{"compound": "FrCsBaSrF6", "space_group": "F-43m", "method": "r2SCAN", "enthalpy of formation [eV/atom]": -3.6}
{"compound": "NiRhCu₈", "space_group": "#10", "method": "HSE06", "enthalpy of formation [eV/atom]": 0.0}
{"compound": "Mg2SnS3O", "space_group": "Cm", "method": "HSE06", "enthalpy of formation [eV/atom]": -1.2}
{"compound": "Mg2Y6Ga3Si", "space_group": "I4mm", "method": "SevenNet-l3i5 (machine-learned potential)", "enthalpy of formation [eV/atom]": -0.5}
{"compound": "Li₂CdF₆", "space_group": "#225", "method": "LDA", "enthalpy of formation [eV/atom]": -1.9}
{"compound": "HfZrLiZn", "space_group": "#99", "method": "HSE06", "remark": "doubtful: it includes the strain energy of another functional's geometry", "enthalpy of formation [eV/atom]": 0.1}
{"compound": "CuAu", "space_group": "#164", "experiment": "CuAu (phase not stated): formation enthalpy = -4.46 kcal/mol (298.15 K)", "method": "HSE06", "enthalpy of formation [eV/atom]": 0.0}
{"compound": "SrCu₂Sn", "space_group": "#166", "method": "PBEsol", "enthalpy of formation [eV/atom]": -0.3}
{"compound": "CdHg₅Se₃Te₃", "space_group": "#156", "method": "WC", "remark": "doubtful: it includes the strain energy of another functional's geometry", "enthalpy of formation [eV/atom]": -0.2}
{"compound": "CdBe₂Zn₂Se₅", "space_group": "#160", "method": "HSE06", "enthalpy of formation [eV/atom]": -0.8}
{"compound": "Ga₇AlN₅As₃", "space_group": "#156", "method": "r2SCAN", "enthalpy of formation [eV/atom]": -0.3}
{"compound": "Na₂N₃Br", "space_group": "#127", "method": "PET-OMat-S (machine-learned potential)", "enthalpy of formation [eV/atom]": -0.6}
{"compound": "TaTiAu₈", "space_group": "#65", "method": "PET-OMAD-S (machine-learned potential)", "enthalpy of formation [eV/atom]": -0.2}
{"compound": "TiNiC", "space_group": "#189", "method": "MS1", "enthalpy of formation [eV/atom]": -0.4}
{"compound": "La₄AsPBr₄", "space_group": "#12", "method": "LDA", "remark": "doubtful: it includes the strain energy of another functional's geometry", "enthalpy of formation [eV/atom]": -2.0}
{"compound": "La₃O₄Br", "space_group": "#123", "method": "r2SCAN", "enthalpy of formation [eV/atom]": -3.5}